First-principles data

We ran r2SCAN + Boltzmann transport with a constant mean free path on lacunar spinel Ta₄GaSe₈ (r2SCAN structure) (remark: this method missed its lab check) and found that its ordinary weak-field Hall coefficient at 295 K (negative if electron-like) is -11.2 ×10⁻¹⁰ m³/C.
We ran r2SCAN+SOC + Boltzmann transport with a constant mean free path on PtYP (P6̄m2) (r2SCAN structure) (remark: the same calculation in r2SCAN missed its lab check; a component's sign depends on the scattering that is assumed) and found that its ordinary weak-field Hall coefficient at 295 K (negative if electron-like) (field along a) is -1.19 ×10⁻¹⁰ m³/C, its ordinary weak-field Hall coefficient at 295 K (negative if electron-like) (field along c) is 10.6 ×10⁻¹⁰ m³/C and its ordinary weak-field Hall coefficient at 295 K (negative if electron-like) (averaged over directions) is 2.75 ×10⁻¹⁰ m³/C.
We ran LAK + Boltzmann transport with a constant relaxation time on CaIr2B2 (Fddd) (r2SCAN structure, axes a < b < c) (remark: the same calculation in r2SCAN missed its lab check on Hall coefficients for a constant mean free path; the mean Hall coefficient's sign depends on the scattering that is assumed; so anisotropic that a polycrystal's value can lie far from the mean) and found that its ordinary weak-field Hall coefficient at 295 K (negative if electron-like) (field along a) is 8.84 ×10⁻¹⁰ m³/C, its ordinary weak-field Hall coefficient at 295 K (negative if electron-like) (field along b) is -0.351 ×10⁻¹⁰ m³/C, its ordinary weak-field Hall coefficient at 295 K (negative if electron-like) (field along c) is -12.8 ×10⁻¹⁰ m³/C and its ordinary weak-field Hall coefficient at 295 K (negative if electron-like) (averaged over directions) is -1.44 ×10⁻¹⁰ m³/C.
We ran r2SCAN + Boltzmann transport with a constant mean free path on Zr5Pt3 (P63/mcm) (r2SCAN structure) (remark: this method missed its lab check; may not be converged; so anisotropic that a polycrystal's value can lie far from the mean) and found that its ordinary weak-field Hall coefficient at 295 K (negative if electron-like) (field along a) is 1.16 ×10⁻¹⁰ m³/C, its ordinary weak-field Hall coefficient at 295 K (negative if electron-like) (field along c) is 7.90 ×10⁻¹⁰ m³/C and its ordinary weak-field Hall coefficient at 295 K (negative if electron-like) (averaged over directions) is 3.41 ×10⁻¹⁰ m³/C.
When B2 IrLu (Pm3̄m) (r2SCAN structure) is calculated with LAK + Boltzmann transport with a constant mean free path (remark: the same calculation in r2SCAN missed its lab check; the mean Hall coefficient's sign depends on the scattering that is assumed), the ordinary weak-field Hall coefficient at 295 K (negative if electron-like) is 0.610 ×10⁻¹⁰ m³/C.
We ran LAK + Boltzmann transport with a constant relaxation time on iodine (Immm) (r2SCAN structure, axes a < b < c) (remark: the same calculation in r2SCAN missed its lab check on Hall coefficients for a constant mean free path; without dispersion, so weakly bound layers or chains may lie too far apart; the lattice has imaginary phonons at 295 K in one or more functionals; a component's sign depends on the scattering that is assumed; so anisotropic that a polycrystal's value can lie far from the mean; numerically unsure, as it hardly conducts in one direction) and found that its ordinary weak-field Hall coefficient at 295 K (negative if electron-like) (field along a) is 7.33 ×10⁻¹⁰ m³/C, its ordinary weak-field Hall coefficient at 295 K (negative if electron-like) (field along b) is -0.376 ×10⁻¹⁰ m³/C, its ordinary weak-field Hall coefficient at 295 K (negative if electron-like) (field along c) is 0.765 ×10⁻¹⁰ m³/C and its ordinary weak-field Hall coefficient at 295 K (negative if electron-like) (averaged over directions) is 2.57 ×10⁻¹⁰ m³/C.
When PtHg4 (Im-3m) (r2SCAN structure) is calculated with r2SCAN + Boltzmann transport with a constant mean free path (remark: this method missed its lab check), the ordinary weak-field Hall coefficient at 295 K (negative if electron-like) is 15.9 ×10⁻¹⁰ m³/C.
We ran r2SCAN+SOC + Boltzmann transport with a constant relaxation time on AlAu₄ (P2₁3) (r2SCAN structure) (remark: the same calculation in r2SCAN missed its lab check on Hall coefficients for a constant mean free path; the mean Hall coefficient's sign depends on the scattering that is assumed) and found that its ordinary weak-field Hall coefficient at 295 K (negative if electron-like) is -3.96 ×10⁻¹⁰ m³/C.
When CuScGe (P6̄2m) (r2SCAN structure) is calculated with HSE06 + Boltzmann transport with a constant relaxation time (remark: the same calculation in r2SCAN missed its lab check on Hall coefficients for a constant mean free path; the mean Hall coefficient's sign depends on the scattering that is assumed; so anisotropic that a polycrystal's value can lie far from the mean), the ordinary weak-field Hall coefficient at 295 K (negative if electron-like) (field along a) is -15.8 ×10⁻¹⁰ m³/C, the ordinary weak-field Hall coefficient at 295 K (negative if electron-like) (field along c) is 64.2 ×10⁻¹⁰ m³/C and the ordinary weak-field Hall coefficient at 295 K (negative if electron-like) (averaged over directions) is 10.9 ×10⁻¹⁰ m³/C.
We ran PBEsol + Boltzmann transport with electron-phonon scattering on fcc La (Fm-3m) (remark: the same calculation in r2SCAN missed its lab check on Hall coefficients for a constant mean free path; the structure isn't fully relaxed; the lattice has imaginary phonons at 295 K in one or more functionals; the mean free path is too short for Boltzmann transport to be reliable; the phonons aren't converged) and found that its ordinary weak-field Hall coefficient at 295 K (negative if electron-like) is -0.863 ×10⁻¹⁰ m³/C and its phonon-limited Hall mobility at 295 K is 0.90 cm²/(V s).
When o-RuScSi (r2SCAN structure, axes b < a < c) is calculated with LAK + Boltzmann transport with a constant mean free path (remark: the same calculation in r2SCAN missed its lab check; so anisotropic that a polycrystal's value can lie far from the mean), the ordinary weak-field Hall coefficient at 295 K (negative if electron-like) (field along a) is 3.02 ×10⁻¹⁰ m³/C, the ordinary weak-field Hall coefficient at 295 K (negative if electron-like) (field along b) is 4.11 ×10⁻¹⁰ m³/C, the ordinary weak-field Hall coefficient at 295 K (negative if electron-like) (field along c) is 4.76 ×10⁻¹⁰ m³/C and the ordinary weak-field Hall coefficient at 295 K (negative if electron-like) (averaged over directions) is 3.96 ×10⁻¹⁰ m³/C.
When TlPdLa (P6̄2m) (r2SCAN structure) is calculated with LAK + Boltzmann transport with a constant mean free path (remark: the same calculation in r2SCAN missed its lab check; so anisotropic that a polycrystal's value can lie far from the mean), the ordinary weak-field Hall coefficient at 295 K (negative if electron-like) (field along a) is 1.64 ×10⁻¹⁰ m³/C, the ordinary weak-field Hall coefficient at 295 K (negative if electron-like) (field along c) is 11.0 ×10⁻¹⁰ m³/C and the ordinary weak-field Hall coefficient at 295 K (negative if electron-like) (averaged over directions) is 4.75 ×10⁻¹⁰ m³/C.
When Ti2CdC (P63/mmc) (r2SCAN structure) is calculated with LAK + Boltzmann transport with a constant relaxation time (remark: the same calculation in r2SCAN missed its lab check on Hall coefficients for a constant mean free path; a component's sign depends on the scattering that is assumed; so anisotropic that a polycrystal's value can lie far from the mean), the ordinary weak-field Hall coefficient at 295 K (negative if electron-like) (field along a) is 6.57 ×10⁻¹⁰ m³/C, the ordinary weak-field Hall coefficient at 295 K (negative if electron-like) (field along c) is -0.396 ×10⁻¹⁰ m³/C and the ordinary weak-field Hall coefficient at 295 K (negative if electron-like) (averaged over directions) is 4.25 ×10⁻¹⁰ m³/C.
We ran PBEsol + Boltzmann transport with a constant relaxation time on Pt₉Sc₅Si₇ (P6̄) (r2SCAN structure) (remark: the same calculation in r2SCAN missed its lab check on Hall coefficients for a constant mean free path; so anisotropic that a polycrystal's value can lie far from the mean) and found that its ordinary weak-field Hall coefficient at 295 K (negative if electron-like) (field along a) is 21.9 ×10⁻¹⁰ m³/C, its ordinary weak-field Hall coefficient at 295 K (negative if electron-like) (field along c) is -28.8 ×10⁻¹⁰ m³/C and its ordinary weak-field Hall coefficient at 295 K (negative if electron-like) (averaged over directions) is 5.00 ×10⁻¹⁰ m³/C.
When Be₂Ta₃ (P4/mbm) (r2SCAN structure) is calculated with LAK + Boltzmann transport with a constant relaxation time (remark: the same calculation in r2SCAN missed its lab check on Hall coefficients for a constant mean free path), the ordinary weak-field Hall coefficient at 295 K (negative if electron-like) (field along a) is 0.256 ×10⁻¹⁰ m³/C, the ordinary weak-field Hall coefficient at 295 K (negative if electron-like) (field along c) is 1.91 ×10⁻¹⁰ m³/C and the ordinary weak-field Hall coefficient at 295 K (negative if electron-like) (averaged over directions) is 0.806 ×10⁻¹⁰ m³/C.
We ran PBEsol + Boltzmann transport with electron-phonon scattering on In₂RuLi (Fm3̄m) (remark: the same calculation in r2SCAN missed its lab check on Hall coefficients for a constant mean free path) and found that its ordinary weak-field Hall coefficient at 295 K (negative if electron-like) is 0.434 ×10⁻¹⁰ m³/C and its phonon-limited Hall mobility at 295 K is 4.3 cm²/(V s).
When inverse perovskite AlSc₃C (r2SCAN structure) is calculated with LAK + Boltzmann transport with a constant relaxation time (remark: the same calculation in r2SCAN missed its lab check on Hall coefficients for a constant mean free path), the ordinary weak-field Hall coefficient at 295 K (negative if electron-like) is -119 ×10⁻¹⁰ m³/C.
We ran r2SCAN + Boltzmann transport with a constant relaxation time on AlAu₂Hf₃ (Fd3̄m) (r2SCAN structure) (remark: this method missed its lab check on Hall coefficients for a constant mean free path) and found that its ordinary weak-field Hall coefficient at 295 K (negative if electron-like) is 5.89 ×10⁻¹⁰ m³/C.
We ran PBEsol + Boltzmann transport with a constant relaxation time on platinum dibismuthide (Pbca) (r2SCAN structure, axes a < b < c) (remark: the same calculation in r2SCAN missed its lab check on Hall coefficients for a constant mean free path; without dispersion, so weakly bound layers or chains may lie too far apart) and found that its ordinary weak-field Hall coefficient at 295 K (negative if electron-like) (field along a) is -4.72 ×10⁻¹⁰ m³/C, its ordinary weak-field Hall coefficient at 295 K (negative if electron-like) (field along b) is -14.0 ×10⁻¹⁰ m³/C, its ordinary weak-field Hall coefficient at 295 K (negative if electron-like) (field along c) is -6.78 ×10⁻¹⁰ m³/C and its ordinary weak-field Hall coefficient at 295 K (negative if electron-like) (averaged over directions) is -8.52 ×10⁻¹⁰ m³/C.
We ran LAK + Boltzmann transport with a constant mean free path on Ga₂InAu₂ (P6₃/mmc) (r2SCAN structure) (remark: the same calculation in r2SCAN missed its lab check) and found that its ordinary weak-field Hall coefficient at 295 K (negative if electron-like) (field along a) is 0.599 ×10⁻¹⁰ m³/C, its ordinary weak-field Hall coefficient at 295 K (negative if electron-like) (field along c) is 0.519 ×10⁻¹⁰ m³/C and its ordinary weak-field Hall coefficient at 295 K (negative if electron-like) (averaged over directions) is 0.572 ×10⁻¹⁰ m³/C.
We ran LAK + Boltzmann transport with a constant mean free path on LaPt2Ge2 (P21/c) (r2SCAN structure, axes b < c < a) (remark: the same calculation in r2SCAN missed its lab check; so anisotropic that a polycrystal's value can lie far from the mean) and found that its ordinary weak-field Hall coefficient at 295 K (negative if electron-like) (averaged over directions) is 0.377 ×10⁻¹⁰ m³/C.
We ran PBEsol + Boltzmann transport with a constant relaxation time on D0a Pt₃Nb (r2SCAN structure, axes a < c < b) (remark: the same calculation in r2SCAN missed its lab check on Hall coefficients for a constant mean free path; so anisotropic that a polycrystal's value can lie far from the mean) and found that its ordinary weak-field Hall coefficient at 295 K (negative if electron-like) (field along a) is 7.20 ×10⁻¹⁰ m³/C, its ordinary weak-field Hall coefficient at 295 K (negative if electron-like) (field along b) is 6.27 ×10⁻¹⁰ m³/C, its ordinary weak-field Hall coefficient at 295 K (negative if electron-like) (field along c) is 3.69 ×10⁻¹⁰ m³/C and its ordinary weak-field Hall coefficient at 295 K (negative if electron-like) (averaged over directions) is 5.72 ×10⁻¹⁰ m³/C.
We ran r2SCAN + Boltzmann transport with a constant relaxation time on Sn₅Na (P4̄2₁m) (r2SCAN structure) (remark: this method missed its lab check on Hall coefficients for a constant mean free path; so anisotropic that a polycrystal's value can lie far from the mean) and found that its ordinary weak-field Hall coefficient at 295 K (negative if electron-like) (field along a) is -7.65 ×10⁻¹⁰ m³/C, its ordinary weak-field Hall coefficient at 295 K (negative if electron-like) (field along c) is -0.208 ×10⁻¹⁰ m³/C and its ordinary weak-field Hall coefficient at 295 K (negative if electron-like) (averaged over directions) is -5.17 ×10⁻¹⁰ m³/C.
We ran LAK + Boltzmann transport with a constant relaxation time on Re₃B (Cmcm) (r2SCAN structure, axes a < c < b) (remark: the same calculation in r2SCAN missed its lab check on Hall coefficients for a constant mean free path; so anisotropic that a polycrystal's value can lie far from the mean) and found that its ordinary weak-field Hall coefficient at 295 K (negative if electron-like) (field along a) is -1.86 ×10⁻¹⁰ m³/C, its ordinary weak-field Hall coefficient at 295 K (negative if electron-like) (field along b) is -0.717 ×10⁻¹⁰ m³/C, its ordinary weak-field Hall coefficient at 295 K (negative if electron-like) (field along c) is -0.824 ×10⁻¹⁰ m³/C and its ordinary weak-field Hall coefficient at 295 K (negative if electron-like) (averaged over directions) is -1.13 ×10⁻¹⁰ m³/C.
We ran HSE06 + Boltzmann transport with a constant mean free path on Ru2Al3 (I4/mmm) (r2SCAN structure) (remark: the same calculation in r2SCAN missed its lab check; so anisotropic that a polycrystal's value can lie far from the mean) and found that its ordinary weak-field Hall coefficient at 295 K (negative if electron-like) (field along a) is 2.79 ×10⁻¹⁰ m³/C, its ordinary weak-field Hall coefficient at 295 K (negative if electron-like) (field along c) is 3.90 ×10⁻¹⁰ m³/C and its ordinary weak-field Hall coefficient at 295 K (negative if electron-like) (averaged over directions) is 3.16 ×10⁻¹⁰ m³/C.
When Ni2In3 (P-3m1) is calculated with r2SCAN + Boltzmann transport with electron-phonon scattering (remark: this method missed its lab check on Hall coefficients for a constant mean free path), the ordinary weak-field Hall coefficient at 295 K (negative if electron-like) (field along a) is 2.06 ×10⁻¹⁰ m³/C, the ordinary weak-field Hall coefficient at 295 K (negative if electron-like) (field along c) is 3.96 ×10⁻¹⁰ m³/C, the ordinary weak-field Hall coefficient at 295 K (negative if electron-like) (averaged over directions) is 2.69 ×10⁻¹⁰ m³/C and the phonon-limited Hall mobility at 295 K (from the means over directions) is 38 cm²/(V s).
When Y3Pt2Ga9 (Immm) (r2SCAN structure, axes a < b < c) is calculated with LAK + Boltzmann transport with a constant mean free path (remark: the same calculation in r2SCAN missed its lab check; a component's sign depends on the scattering that is assumed; so anisotropic that a polycrystal's value can lie far from the mean), the ordinary weak-field Hall coefficient at 295 K (negative if electron-like) (field along a) is 5.07 ×10⁻¹⁰ m³/C, the ordinary weak-field Hall coefficient at 295 K (negative if electron-like) (field along b) is 1.50 ×10⁻¹⁰ m³/C, the ordinary weak-field Hall coefficient at 295 K (negative if electron-like) (field along c) is -0.677 ×10⁻¹⁰ m³/C and the ordinary weak-field Hall coefficient at 295 K (negative if electron-like) (averaged over directions) is 1.97 ×10⁻¹⁰ m³/C.
When Pd₂LuGe (Pnma) (r2SCAN structure, axes c < b < a) is calculated with r2SCAN+SOC + Boltzmann transport with a constant relaxation time (remark: the same calculation in r2SCAN missed its lab check on Hall coefficients for a constant mean free path), the ordinary weak-field Hall coefficient at 295 K (negative if electron-like) (field along a) is -10.9 ×10⁻¹⁰ m³/C, the ordinary weak-field Hall coefficient at 295 K (negative if electron-like) (field along b) is -5.05 ×10⁻¹⁰ m³/C, the ordinary weak-field Hall coefficient at 295 K (negative if electron-like) (field along c) is -7.53 ×10⁻¹⁰ m³/C and the ordinary weak-field Hall coefficient at 295 K (negative if electron-like) (averaged over directions) is -7.84 ×10⁻¹⁰ m³/C.
We ran r2SCAN + Boltzmann transport with a constant mean free path on L12 zirconium trialuminide (r2SCAN structure) (remark: this method missed its lab check) and found that its ordinary weak-field Hall coefficient at 295 K (negative if electron-like) is -2.42 ×10⁻¹⁰ m³/C.
When Al₂RhLi (Fm3̄m) (r2SCAN structure) is calculated with PBEsol + Boltzmann transport with a constant mean free path (remark: the same calculation in r2SCAN missed its lab check), the ordinary weak-field Hall coefficient at 295 K (negative if electron-like) is 0.577 ×10⁻¹⁰ m³/C.
We ran r2SCAN+SOC + Boltzmann transport with a constant relaxation time on In₄RhCa (Pmma) (r2SCAN structure, axes b < c < a) (remark: the same calculation in r2SCAN missed its lab check on Hall coefficients for a constant mean free path) and found that its ordinary weak-field Hall coefficient at 295 K (negative if electron-like) (field along a) is 7.96 ×10⁻¹⁰ m³/C, its ordinary weak-field Hall coefficient at 295 K (negative if electron-like) (field along b) is 13.4 ×10⁻¹⁰ m³/C, its ordinary weak-field Hall coefficient at 295 K (negative if electron-like) (field along c) is 8.10 ×10⁻¹⁰ m³/C and its ordinary weak-field Hall coefficient at 295 K (negative if electron-like) (averaged over directions) is 9.81 ×10⁻¹⁰ m³/C.
We ran r2SCAN + Boltzmann transport with a constant relaxation time on CsCl-type nickel beryllide (r2SCAN structure) (remark: this method missed its lab check on Hall coefficients for a constant mean free path; the lattice has imaginary phonons at 295 K in one or more functionals; the mean Hall coefficient's sign depends on the scattering that is assumed) and found that its ordinary weak-field Hall coefficient at 295 K (negative if electron-like) is 0.689 ×10⁻¹⁰ m³/C.